First-principles data

At the DFT-PBE level, LiPbGaF₆ (P-31c, #163) shows a formation enthalpy of -2.65 eV atom⁻¹.